Simulation summary

[RPBE//rev-vdW-DF2] an adlayer of dmap on Al-terminated NiAl(100), 1.49 nm² cell, dmap: 1-dimethylamino-2-propoxide (remark: not checked against measurements): mean formation energy per adsorbate (4.7 per nm², against CH4(g), H2O(g), NH3(g) and H2(g)) = 5.78 eV
[LAK on r2SCAN geometries] amorphous indium gallium oxide with an atomic In:Ga ratio of 3:1, In atom (bonded to 5 O; to 6 O without the defect; 2.57 Å from the defect) at an O vacancy holding one H (charge -1; as H on metal; the missing O was bonded to 2 In and 2 Ga; nearest metals Ga at 1.8 Å, In at 2.3 Å, In at 2.6 Å, Ga at 3.4 Å and Ga at 3.5 Å) (remark: such values missed their lab check, which had only other elements; a learned potential made the glass; the structure isn't a minimum in HSE06; it may ionize in a larger cell; metals trap two of the electrons, and in HSE06 such forms are almost never as stable as charge +1; includes a lasting rearrangement of the glass; the sign means little, as η is near 1): quadrupole coupling C_Q of ¹¹⁵In = 210 MHz
[RPBE//rev-vdW-DF2] dissociation of adsorbed N2O into adsorbed N2 and O on Cl-precovered Rh(111) (6.0 Cl atoms per nm²), 1.01 nm² cell (remark: not checked against measurements): reaction energy (each species adsorbed separately) = -1.72 eV
[PBEsol on HSE06 geometries] monoclinic HfO2, substitutional Sn on the Hf site neighboring substitutional Y on the Hf site, charge 0, spin 1/2, about C1 symmetry, nucleus: Sn with 6 O at 2.00 to 2.13 Å, part of the defect, 2.71 Å from the atom with the most spin: net spin on the atom (in its Voronoi cell) = -0.004 electrons
[r2SCAN meta-GGA] amorphous multicomponent oxide with In, Ga and Zn cations in a mole ratio of 5:1:3, O atom (bonded to 1 In, 1 Ga and 1 Zn; 3.61 Å from the defect) at interstitial H (charge +1; as a hydroxyl; nearest metals In at 2.5 Å, In at 2.6 Å, Zn at 2.6 Å, In at 2.7 Å and Zn at 2.7 Å) (remark: not checked against measurements; a learned potential made the glass; without the cell's charged background, about 0.2 eV higher per unit of positive charge; with the core hole its sign may differ): initial-state O 1s binding-energy shift (relative to its element's mean in the defect-free film) = -0.46 eV, initial-state O 1s binding-energy shift (relative to the same atom without the defect) = -0.09 eV
[DD-PBE0 on HSE06 geometries] m-ZrO2, substitutional Cl on the O site neighboring substitutional Mg on the Zr site, charge -2, spin 1/2, on the O site with 3 Zr at a mean 2.09 Å, about C1 symmetry, nucleus: Zr with 6 O at 2.12 to 2.29 Å and 1 Cl at 2.48 Å, with the most spin (remark: hardly checked against measurements for such a metal; the orbital term is left out, and may be large; the isotropic part lacks core polarization): axial ⁹¹Zr hyperfine coupling b (A∥ = a + 2b) = -10.9 MHz
[r2SCAN+rVV10] a shorted capacitor of polar (Pca21) Hf0.5Zr0.5O2 (111) between Ru(0001) electrodes, 6 cation planes thick, ordered alloy, hcp Ru strained to fit the film, abrupt single-domain model, polarization counted from cubic fluorite, with Pt in place of the metal of the electrode's first plane at its top interface, polarized away from the top interface, planes counted from the interface that the polarization points away from (remark: not checked against measurements): density of states at the Fermi level in cation plane 1 = 0.028 per eV per cation, density of states at the Fermi level in cation plane 2 = 0.0016 per eV per cation, density of states at the Fermi level in cation plane 3 = 0.00011 per eV per cation, density of states at the Fermi level in cation plane 4 = 0.00036 per eV per cation, density of states at the Fermi level in cation plane 5 = 0.0063 per eV per cation, density of states at the Fermi level in cation plane 6 = 0.14 per eV per cation
[RPBE//r2SCAN+rVV10] InF3 bulk [R-3c], etch reaction InF3(s) + 3 Hacnac(g) → In(acnac)3(g) + 3 HF(g) (acnac = 4-iminopent-2-en-2-olate) (remark: only r2SCAN+rVV10 has a lab check's verdict): overall reaction energy per atom removed = 1.80 eV
[r2SCAN+rVV10//rev-vdW-DF2] the reaction Rh(PF3)* → Rh* + PF3* on Si-terminated MnP-type RhSi(011) (axes b < a < c) precovered with 15.2 Si per nm², 1.58 nm² cell (remark: the same calculation in rev-vdW-DF2 missed its lab check on clean surfaces' barriers; the surface itself rearranges; only an estimate, as no saddle converged; it binds differently on the clean surface): energy of the transition state less that on the clean surface, both relative to the gas = -1.18 eV
[r2SCAN + Landauer transport] Mn at the Σ5 (310)[001] symmetric tilt grain boundary in fcc Ir, substituting for Ir, 1.07 solute atoms per nm² (remark: this method missed its lab check on pure metals' clean boundaries; what a magnetic solute adds depends strongly on the functional; may not be converged): specific resistance added to the clean boundary's = 0 fΩ m², specific resistance = 0.790 fΩ m², mean electron reflection probability = 61.7 %, Landauer conductance per area = 0.7820 ×10¹⁵ S/m²
[r2SCAN with a full core hole] amorphous indium gallium oxide with an atomic In:Ga ratio of 1:5, O atom (neighbours Ga at 1.85 Å (which has 4 O), Ga at 1.87 Å (5 O), Ga at 1.93 Å (5 O)), defect-free, quenched sample 3, 1 eV broadening, energy scale calibrated to ZnO's measured peak (remark: not checked against measurements; a learned potential made the glass): peak cross-section of the O K-edge absorption (1st of 2 peaks) = 0.95 Mb, peak cross-section of the O K-edge absorption (2nd of 2 peaks) = 1.16 Mb
[HISS + one-dimensional multiphonon theory with HSE06 coupling] AlN, substitutional O on the N site neighboring an interstitial H atom, net spin 1 μB at charge +1 and 0 μB at charge 0 (remark: one charge is never the lowest (negative U); such values missed their lab check badly, and real capture can be far faster): direct multiphonon capture cross-section at 300 K (hole capture at charge 0) = 1.1e-15 cm²